Computed values

Calculations on CeFeSi [No. 129] with DFT (PBEsol) yield a ΔE_f of -0.63 eV per atom.
With PET-OMat-S (machine-learned potential), we obtain for D1a MoNi4 ((001) biaxial strain, ε = +0.5%) a strain energy E_s of 0.430 meV per atom and an average in-plane stress (tensile positive) of 1.172 GPa.
Calculations on CdSnO2 [No. 99] with rVV10 yield an electron effective mass m* of 0.41 mₑ.
Calculations on Hf3ZrO8 [Pmm2] with DFT (PBEsol) (remark: doubtful) yield a hole effective mass (harmonic mean over directions) of 1.141 mₑ.
Calculations on Co2PCl [P-4m2] with PET-OMat-S (machine-learned potential) yield an elastic stiffness constant C44 of 31.47 GPa, a Voigt-Reuss-Hill Poisson ratio ν_VRH of 0.334, a v_L (polycrystal) of 4.704 km s⁻¹, a polycrystalline transverse sound velocity of 2.348 km s⁻¹ and an elastic Debye temperature θ_D of 319.9 K.
With r2SCAN meta-GGA, we obtain for calcite-type FeCO3 (spin-unpolarized) (remark: doubtful: it includes the strain energy of another functional's geometry) a relative energy vs. the run started from ferromagnetic order of 868.3 meV per Fe atom.
With DFT-LDA, we obtain for Li2TaSbO6 [No. 146] ((0001) biaxial strain, ε = +1%) a calculated E_g of 3.20 eV.
With DFT-LDA, we obtain for HfNb5N6 [No. 155] an average volume per atom of 10.4 A^3/atom.
Calculations on Ba2CaHf3O9 [No. 164] with SevenNet-0 (machine-learned potential) yield an elastic stiffness constant C44 of 89.51 GPa, a Voigt-Reuss-Hill Poisson ratio ν_VRH of 0.271, a v_L (polycrystal) of 6.112 km s⁻¹, a polycrystalline transverse sound velocity of 3.426 km s⁻¹ and an elastic Debye temperature θ_D of 465.5 K.
With DFT (PBE), we obtain for SrPbTi2O6 [No. 25] a calculated E_g of 2.21 eV. Experiment gives Pb0.5Sr0.5TiO3 (alloy) an optical gap of 3.55 eV (film).
With PET-MAD-S 1.6 (machine-learned potential), we obtain for MgLa2TiO6 [P21/c] (-3% biaxial strain in the (001) plane) a strain energy E_s of 20.04 meV per atom and an average in-plane stress (tensile positive) of -8.978 GPa.
Calculations on NiAs-type PtBi [P63/mmc] with DFT (PBE) yield a min. optical phonon freq. at Γ (imag. as negative) of 66.09 cm⁻¹.